Task: estimate the r2SCAN meta-GGA result for Sb on Y's site in cubic Y2O3 (Ia-3) (charge 0, on the Y site with 6 O at 2.28 Å) (remark: such values missed their lab check).
Answer: initial-state O 1s core-level binding-energy shift relative to the perfect crystal, averaged over 3 atoms 2.1 Å from the defect center 0.65 eV and initial-state O 1s core-level binding-energy shift relative to the perfect crystal, averaged over 3 atoms 2.5 Å from the defect center -0.20 eV

Q: What does r2SCAN meta-GGA give for the Li interstitial adjacent to substitutional Mg on the Zn site in ZnO (in the q = +1 charge state) (remark: such values missed their lab check)?
A: The O 1s initial-state CLS (binding-energy scale, perfect-crystal reference) of one atom at a distance of 0.1 Å from the defect centre is 0.39 eV, the O 1s BE(defective) − BE(pristine), initial state only, 2-atom mean for the lower-valued of 2 kinds of site at 3.1 Å from the defect centre is 0.53 eV, the O 1s BE(defective) − BE(pristine), initial state only, 2-atom mean for the higher-valued of 2 kinds of site at 3.1 Å from the defect centre is 0.59 eV and the initial-state O 1s core-level binding-energy shift relative to the perfect crystal, averaged over 3 atoms 3.2 Å from the defect center is 0.10 eV.

Task: estimate the r2SCAN meta-GGA result for the O self-interstitial adjacent to substitutional As on the Si site in quartz (SiO<sub>2</sub>) (P3<sub>2</sub>21) (in the q = +1 charge state) (remark: such values missed their lab check).
Answer: O 1s initial-state CLS (binding-energy scale, perfect-crystal reference) of one atom at a distance of 0.9 Å from the defect centre 4.07 eV, O 1s initial-state CLS (binding-energy scale, perfect-crystal reference) of one atom at a distance of 1.8 Å from the defect centre 2.98 eV, O 1s initial-state CLS (binding-energy scale, perfect-crystal reference) of one atom at a distance of 2.0 Å from the defect centre 2.55 eV, O 1s initial-state CLS (binding-energy scale, perfect-crystal reference) of one atom at a distance of 2.1 Å from the defect centre 2.61 eV, O 1s initial-state CLS (binding-energy scale, perfect-crystal reference) of one atom at a distance of 2.2 Å from the defect centre 2.63 eV and initial-state O 1s core-level binding-energy shift relative to the perfect crystal, averaged over 2 atoms 3.3 Å from the defect center 1.02 eV

Q: What does r2SCAN meta-GGA give for the B interstitial in monoclinic HfO<sub>2</sub> (in the q = +3 charge state) (remark: such values missed their lab check)?
A: The initial-state O 1s core-level binding energy shift relative to the pristine crystal for an atom 3.4 Å from the defect center (higher value of 2 inequivalent site types at that distance) is 0.70 eV, the O 1s initial-state CLS (binding-energy scale, perfect-crystal reference) of one atom at a distance of 3.5 Å from the defect centre is 0.86 eV and the initial-state O 1s core-level binding-energy shift relative to the perfect crystal, averaged over 2 atoms 3.6 Å from the defect center is 0.88 eV.

Q: What does r2SCAN meta-GGA give for substitutional C on the O site adjacent to substitutional C on the Al site in sapphire (Al<sub>2</sub>O<sub>3</sub>) (in the q = -1 charge state) (remark: such values missed their lab check)?
A: The initial-state O 1s core-level binding-energy shift relative to the perfect crystal, averaged over 2 atoms 1.9 Å from the defect center is 1.20 eV, the initial-state O 1s core-level binding energy shift relative to pristine bulk for an atom 2.7 Å from the defect center (3rd highest value among 3 inequivalent site types at that distance) is -1.81 eV, the O 1s BE(defective) − BE(pristine), initial state only, single atom, 2nd highest value of 3 kinds of site at 2.7 Å from the defect centre is -0.45 eV, the initial-state O 1s ΔBE referenced to the defect-free host (1 atom, distance to defect center 2.7 Å, algebraic maximum over 3 nonequivalent sites at that distance) is -0.35 eV, the initial-state O 1s core-level binding-energy shift relative to the perfect crystal (single atom 2.8 Å from the defect center, lower value of the 2 inequivalent sites at that distance) is -1.68 eV and the initial-state O 1s core-level binding energy shift relative to the pristine crystal for an atom 2.8 Å from the defect center (higher value of 2 inequivalent site types at that distance) is -0.56 eV.

Task: estimate the r2SCAN meta-GGA result for substitutional Cl on the O site in MgO (in the q = +1 charge state) (remark: such values missed their lab check).
Answer: initial-state O 1s core-level binding-energy shift relative to the perfect crystal, averaged over 9 atoms 3.0 Å from the defect center 0.47 eV and initial-state O 1s core-level binding-energy shift relative to the perfect crystal, averaged over 2 atoms 4.3 Å from the defect center 0.48 eV

Q: What does r2SCAN meta-GGA give for an O vacancy defect adjacent to substitutional N on the O site in rutile GeO<sub>2</sub> (P4<sub>2</sub>/mnm) (in the q = -1 charge state) (remark: such values missed their lab check)?
A: The O 1s initial-state CLS (binding-energy scale, perfect-crystal reference) of one atom at a distance of 2.6 Å from the defect centre is -0.27 eV, the O 1s initial-state CLS (binding-energy scale, perfect-crystal reference) of one atom at a distance of 2.7 Å from the defect centre is -0.43 eV, the Ge 2p initial-state CLS (binding-energy scale, perfect-crystal reference) of one atom at a distance of 2.7 Å from the defect centre is -0.61 eV, the O 1s initial-state CLS (binding-energy scale, perfect-crystal reference) of one atom at a distance of 2.9 Å from the defect centre is -0.01 eV, the Ge 2p initial-state CLS (binding-energy scale, perfect-crystal reference) of one atom at a distance of 2.9 Å from the defect centre is -0.54 eV and the O 1s initial-state CLS (binding-energy scale, perfect-crystal reference) of one atom at a distance of 3.3 Å from the defect centre is -0.29 eV.

Q: What does r2SCAN meta-GGA give for the H interstitial adjacent to substitutional Si on the Hf site in ordered Hf<sub>0.5</sub>Zr<sub>0.5</sub>O<sub>2</sub> (Pc) (ferroelectric orthorhombic phase with alternating (001) planes of Hf and Zr, q = +1) (remark: such values missed their lab check)?
A: The O 1s initial-state CLS (binding-energy scale, perfect-crystal reference) of one atom at a distance of 1.0 Å from the defect centre is 1.35 eV, the O 1s initial-state CLS (binding-energy scale, perfect-crystal reference) of one atom at a distance of 1.8 Å from the defect centre is 0.01 eV, the O 1s initial-state CLS (binding-energy scale, perfect-crystal reference) of one atom at a distance of 2.2 Å from the defect centre is 0.07 eV, the O 1s initial-state CLS (binding-energy scale, perfect-crystal reference) of one atom at a distance of 2.3 Å from the defect centre is -0.40 eV, the initial-state O 1s core-level binding-energy shift relative to the perfect crystal, averaged over 2 atoms 2.4 Å from the defect center is 0.22 eV and the O 1s initial-state CLS (binding-energy scale, perfect-crystal reference) of one atom at a distance of 2.8 Å from the defect centre is 0.39 eV.

Q: What does r2SCAN meta-GGA give for the C interstitial in m-ZrO<sub>2</sub> (in the q = +4 charge state) (remark: such values missed their lab check)?
A: The O 1s initial-state CLS (binding-energy scale, perfect-crystal reference) of one atom at a distance of 4.4 Å from the defect centre is 0.99 eV and the O 1s initial-state CLS (binding-energy scale, perfect-crystal reference) of one atom at a distance of 4.6 Å from the defect centre is 0.93 eV.

Task: estimate the r2SCAN meta-GGA result for substitutional F on the O site in anatase TiO<sub>2</sub> (I4<sub>1</sub>/amd) (in the q = +1 charge state) (remark: such values missed their lab check).
Answer: initial-state O 1s core-level binding-energy shift relative to the perfect crystal, averaged over 2 atoms 2.5 Å from the defect center 0.17 eV, O 1s initial-state CLS (binding-energy scale, perfect-crystal reference) of one atom at a distance of 2.7 Å from the defect centre 0.08 eV, initial-state O 1s core-level binding-energy shift relative to the perfect crystal, averaged over 3 atoms 2.8 Å from the defect center 0.07 eV, initial-state O 1s core-level binding-energy shift relative to the perfect crystal, averaged over 2 atoms 3.0 Å from the defect center 0.06 eV, initial-state O 1s core-level binding-energy shift relative to the perfect crystal, averaged over 2 atoms 3.1 Å from the defect center 0.09 eV and initial-state O 1s core-level binding-energy shift relative to the perfect crystal, averaged over 2 atoms 3.6 Å from the defect center 0.07 eV

Q: What does r2SCAN meta-GGA give for an O vacancy defect adjacent to substitutional Al on the Sn site in cassiterite (SnO<sub>2</sub>) (in the q = +1 charge state) (remark: such values missed their lab check)?
A: The initial-state O 1s core-level binding-energy shift relative to the perfect crystal, averaged over 4 atoms 2.1 Å from the defect center is -0.01 eV, the O 1s initial-state CLS (binding-energy scale, perfect-crystal reference) of one atom at a distance of 3.0 Å from the defect centre is -0.07 eV, the O 1s initial-state CLS (binding-energy scale, perfect-crystal reference) of one atom at a distance of 3.4 Å from the defect centre is 0.51 eV, the initial-state O 1s core-level binding-energy shift relative to the perfect crystal, averaged over 2 atoms 3.5 Å from the defect center is 0.63 eV, the initial-state O 1s core-level binding-energy shift relative to the perfect crystal, averaged over 2 atoms 3.6 Å from the defect center is 0.60 eV and the O 1s initial-state CLS (binding-energy scale, perfect-crystal reference) of one atom at a distance of 3.7 Å from the defect centre is 1.17 eV.

Q: What does r2SCAN meta-GGA give for substitutional Sn on the In site in InGaZnO<sub>4</sub> (P2/m) (row-ordered Ga/Zn, charge state +1, at the In site coordinated by 6 O (2.17–2.23 Å)) (remark: such values missed their lab check)?
A: The O 1s BE(defective) − BE(pristine), initial state only, 2-atom mean for the lower-valued of 2 kinds of site at 2.1 Å from the defect centre is 0.64 eV, the O 1s BE(defective) − BE(pristine), initial state only, 4-atom mean for the higher-valued of 2 kinds of site at 2.1 Å from the defect centre is 0.69 eV and the initial-state O 1s core-level binding-energy shift relative to the perfect crystal, averaged over 2 atoms 3.4 Å from the defect center is 0.28 eV.

Task: estimate the r2SCAN meta-GGA result for Mg on In's site in bixbyite In2O3 (Ia-3) (charge -1, on the In site with 6 O at 2.18 Å) (remark: such values missed their lab check).
Answer: initial-state O 1s core-level binding-energy shift relative to the perfect crystal, averaged over 6 atoms 2.1 Å from the defect center -0.79 eV